Si segregated at the Σ7 (21-30)[0001] symmetric tilt grain boundary in hcp Ru, ground-state interstitial site, Γ = 1/0.61 atoms/nm² by r²SCAN (remark: this method missed its lab check) -> segregation energy from a substitutional site in bulk Ru (negative if bound) -0.43 eV